Computed values

Task: estimate the SCAN result for AlAs2In2Sb (P-3m1, no. 164) (remark: doubtful: it includes the strain energy of another functional's geometry).
Answer: formation energy -0.10 eV per atom

Q: What does MS2 give for Cs2HfNa2Te4 (C222, no. 21) (remark: doubtful: it includes the strain energy of another functional's geometry)?
A: The formation energy is -1.02 eV per atom.

Q: What does RPA@r2SCAN give for Al3InN3Sb (P3m1, no. 156)?
A: The formation energy is -1.02 eV per atom.

Q: What does r²SCAN give for LaYMnRh2 (Pmmm)?
A: The formation energy is -0.67 eV per atom.